{"formula": "tetragonal Fe4Pt", "sg": "#87", "case": "(110)-oriented surface, 13.8 Å film", "xc": "HSE06", "calculated VBM–CBM gap [eV]": 0.0}
{"formula": "trigonal GaGeTe3", "sg": "#162", "xc": "LDA", "calculated VBM–CBM gap [eV]": 0.0}
{"formula": "RuRhPt2Al4", "sg": "P4mm", "case": "(110) surface, 6.5 Å film", "xc": "r2SCAN+SOC", "calculated VBM–CBM gap [eV]": 0.0}
{"formula": "LaZnNiGe2", "sg": "I-4m2", "case": "(100) surface, 6.2 Å film", "xc": "LDA", "calculated VBM–CBM gap [eV]": 0.0}